With the study of adsorption in HSE06 (starting from r2SCAN's structures), we obtain for a BaCu2O2(100) slab [I4_1/amd, tetragonal] (slab: large) an adsorption energy E_ads of CO calculated with the HSE06 hybrid functional of -1.40 eV.